When the reaction WCl5* + Si* → WCl4* + SiCl* on W(110) is calculated with optB88-vdW//rev-vdW-DF2 (remark: this method puts whole depositions too far uphill), the reaction energy (each species adsorbed separately) is -0.19 eV.
We ran RPBE ΔSCF on r2SCAN+rVV10 geometries on a C atom (in C4H10AlO; bonded to 3 H and Al) of reacted AlMe2(OiPr) (split into C4H10AlO (on Ru) and CH4 (with H from the slab, with no bond to the surface)) on Ru(0001) surface with a monolayer of hydrogen adsorbed at fcc hollow sites (coverage 0.99 per nm²) (remark: not checked against measurements; other products may be lower) and found that its core-level C 1s binding-energy shift (relative to C bonded to 3 H and Al in gaseous AlMe2(OiPr), after adding the adsorbate-free surface's work function) is -1.36 eV.
When gaseous Zn(CH3CH)(C2H5) is calculated with ωB97M-V//ωB97X-D3(BJ), the ground-state spin multiplicity is 2.
When Zr segregated to the Σ3(110) twist grain boundary of bcc Mo (one solute atom per 0.84 nm²) is calculated with RPBE (remark: the same calculation in r2SCAN missed its lab check), the segregation energy from a substitutional site in bulk Mo (negative if bound) (most stable site) is 0.03 eV.
We ran DFT-HSE06 on interstitial O next to interstitial O in alpha-Al2O3 [R-3c] (in its lowest form at each charge) (remark: the supercell may bias an open shell's anisotropy; not checked against measurements) and found that its change in formation energy at a hydrostatic volume change of -1.5% (charge +1, Fermi level at the valence band top) is 493 meV, its change in formation energy at a hydrostatic volume change of +1.5% (charge +1, Fermi level at the valence band top) is -484 meV, its change in formation energy at +2% biaxial strain in the (001) plane (charge +1, Fermi level at the valence band top) is -948 meV, its change in formation energy at -1% strain under uniaxial stress along [100] in the most favourable orientation (charge +1, Fermi level at the valence band top) is 141 meV and its change in formation energy at +1% strain under uniaxial stress along [100] in the most favourable orientation (charge +1, Fermi level at the valence band top) is -238 meV.
When benzaldehyde adsorbed on amorphous SiO2 with 2.1 OSiMe3 and 2.1 OH per nm² (coverage 0.69 per nm², intact) is calculated with HSE06-D3//r2SCAN+rVV10 (remark: not checked against measurements; one small patch, and a learned potential made the glass; the surface is metastable, as it has a lower form; at best metastable, as a reacted form is lower in r2SCAN+rVV10), the adsorption energy (negative if bound) is -0.75 eV.
We ran rev-vdW-DF2 on r2SCAN+rVV10 geometries on one He atom in amorphous Al2SiO5 (at one cell's lowest site, centred 2.96 Å from the nearest atom of the undisturbed glass, closest contact He to O 2.97 Å) (remark: not checked against measurements; a learned potential made the glass) and found that its solution energy (from the free gas, negative if bound) is -0.06 eV.
We ran r2SCAN+rVV10 on one Bi atom on suspended single-layer 1H-WSe2 with a vacancy cluster of one W plus its six nearest-neighbour Se atoms (where it lands) (remark: this method missed its lab check) and found that its distance from the sheet's mid-plane is 0.00 Å.
When an O atom (neighbours Ga at 1.79 Å (which has 4 O), In at 2.15 Å (6 O), In at 2.16 Å (6 O); 3.67 Å from the defect) at an O vacancy (charge 0; the missing O was bonded to 1 In and 2 Zn; nearest metals In at 1.2 Å, Zn at 2.3 Å, Zn at 2.4 Å, In at 3.0 Å and Zn at 3.1 Å) in amorphous In-Ga-Zn oxide (In:Ga:Zn = 2:1:3) is calculated with DFT-r2SCAN (remark: such values missed their lab check; a learned potential made the glass; includes a lasting rearrangement of the glass), the quadrupole coupling C_Q of ¹⁷O is 4.21 MHz and the field-gradient asymmetry η is 0.45.
When the reaction SiH2Cl2(g) + H* → SiHCl2* + H2(g) (exchange with a surface group; the two bonds swap partners) at a surface Ge atom on (2×1) phase of H-covered Ge(001) (2.56 nm² cell) is calculated with HSE06-D3(BJ)//r2SCAN+rVV10 (remark: not checked against measurements), the adsorption energy before reaction (negative if bound) is -0.39 eV, the reaction energy (from the separated reactants to the separated products) is -0.59 eV, the reaction energy (from the separated reactants to the adsorbed products, before desorption) is -0.68 eV and the desorption energy of the gaseous product is 0.10 eV.
When interstitial H near the interface in model 2 of a-SiO2 on a-InGaZnO4 (1.5 Å into the amorphous SiO2 from interface 1, bonded to 1 O at charge +1, bonded to 1 O at charge -1) is calculated with DFT-HSE06 (remark: one site in one model; the H stays a proton, with its electrons on the stack's own atoms; this method missed its lab check), the isotropic In-115 hyperfine coupling of the atom with the most spin (charge state 0) is 10260.6 MHz.
We ran ωB97M-V//ωB97X-D3(BJ) on the gas-phase dissociation InMe2(NHtBu)⁻ → InMe(NHtBu)⁻ + CH3 (remark: not checked against measurements) and found that its dissociation energy at 0 K is 1.46 eV.
We ran DFT (LDA) on antipolar o-ZrO2 (Pbca) (clamped to the polar phase's (111) plane at +1% biaxial strain, in its own lowest orientation) (remark: not checked against measurements) and found that its energy relative to the polar Pca21 film is -8.9 meV per formula unit.
When Ca on C's site in C [Fd-3m] (charge -1, 1 unpaired electron) is calculated with DFT-HSE06 (remark: from a small supercell, whose images affect the defect strongly), the on-site force constant of Ca (softest direction) is 17.1 eV/Å², the on-site force constant of Ca (intermediate direction) is 29.3 eV/Å² and the on-site force constant of Ca (stiffest direction) is 49.8 eV/Å².
When the splitting of the silicon model compound Si(OH)3-SiH3 at the Si-Si bond by the HF2⁻ anion in water (3 further explicit waters, etchant at 1 mol/L, associative path) is calculated with B3LYP-D4/C-PCM (remark: this method missed its lab check), the Gibbs energy rise at 25 °C (between the two points that set ωB97M-V's barrier) is 55.2 kJ/mol.
When an overlayer of CH3CH(CH3)O on Al-terminated Al3Ti(110) (1.4 nm² cell) is calculated with rev-vdW-DF2 (remark: not checked against measurements; the surface itself rearranges; may be far too high, as forms that rebuild the surface were set aside), the mean formation energy per adsorbate (6.4 per nm², against CH4(g), H2O(g) and H2(g)) is 1.38 eV.
When decomposition of adsorbed CCC to adsorbed C2 and adsorbed atomic carbon on Al-terminated Al3Ta(110) is calculated with harmonic transition-state theory on RPBE//rev-vdW-DF2 (remark: the surface itself rearranges), the log10 of the forward rate constant in s⁻¹ (200 °C) is -19.0, the log10 of the forward rate constant in s⁻¹ (300 °C) is -13.3, the log10 of the forward rate constant in s⁻¹ (400 °C) is -9.4 and the log10 of the backward rate constant in s⁻¹ (300 °C, per site at unit coverages) is 4.7.
When N on O's site in amorphous In-Zn oxide (In:Zn = 2:1) (at an O site originally bonded to Zn at 1.98 Å, In at 2.12 Å, In at 2.12 Å, In at 2.59 Å, Fermi level at the conduction band minimum, against ½N2 and ½O2) is calculated with DFT-HSE06 (remark: a learned potential made the glass; not checked against measurements, and a related check on crystals missed; a single hole may be bound too weakly; one site in one model), the formation energy (charge 0) is 4.85 eV.
We ran r2SCAN+rVV10 on one Kr atom in Si32P4O74 model of phosphosilicate glass with one phosphorus atom per eight silicon atoms (at one cell's lowest site, centred 3.08 Å from the nearest atom of the undisturbed glass, closest contact Kr to O 3.18 Å, at rest) (remark: the glass is a bond-switching model) and found that its Bader charge of Kr is 0.02 e, its largest displacement of an atom of the glass is 0.12 Å and its strain energy of the glass is 0.01 eV.
When the 180° domain wall parallel to (11-20) in GaN (wurtzite, P6_3mc) (the armchair inversion boundary, at -2% biaxial strain across the polar axis) is calculated with r2SCAN+rVV10 (remark: not checked against measurements), the wall energy is 450 mJ/m², the barrier for the whole wall to move one step is 373.5 mJ/m², the field that removes the barrier for the whole wall to move at 0 K is 30 MV/cm and the change in polarization across the wall is 285.3 μC/cm².
When the gas-phase ion-pair formation e⁻ + GaBrI → GaBr⁺ + I⁻ + e⁻ is calculated with r2SCAN-D4//ωB97X-D3(BJ) (remark: not checked against measurements), the thermochemical threshold energy at 0 K is 7.72 eV.
When the gas-phase dissociative electron attachment e⁻ + nPrNH2 → CH3CH2CHNH2⁻ + H (parent molecule: propylamine) is calculated with ωB97M-V//ωB97X-D3(BJ) (remark: not checked against measurements), the thermochemical threshold energy at 0 K is 4.20 eV.
When a C atom (in C5H7O2; bonded to O and 2 C; one of 2 alike) of reacted acetylacetone (enol) (split into C5H7O2 (on In) and H (on O)) on clean bixbyite In2O3(111) surface (coverage 0.56 per nm²) is calculated with r2SCAN on r2SCAN+rVV10 geometries (remark: other products may be lower; less sure, as electrons probably drifted into a level that the hole pulls down), the Bader charge of C (with the core hole, counting its charge) is -0.36 e and the adsorbate's gain of Bader electrons with the core hole (which overstates the charge transfer) is 0.27.
We ran transition-state theory on HSE06-D3(BJ)//r2SCAN+rVV10 on the reaction F* + aniline → NHPh* + HF on a-Si3N4 surface at coverages of 4.3 nm⁻² for F and 4.3 nm⁻² for NH (1.16 nm² cell, gas at 10 Pa) (remark: r2SCAN+rVV10 missed its lab check on sticking probabilities; its edge-sharing tetrahedra may be unusually reactive; one patch of a glass that a learned potential made; the slab has a lower form; with estimated vibrations) and found that its log10 of the net rate per site in s⁻¹, ignoring competing reactions (150 °C) is -9.9, its log10 of the net rate per site in s⁻¹, ignoring competing reactions (250 °C) is -8.3, its log10 of the net rate per site in s⁻¹, ignoring competing reactions (350 °C) is -7.2 and its log10 of the net rate per site in s⁻¹, ignoring competing reactions (450 °C) is -6.4.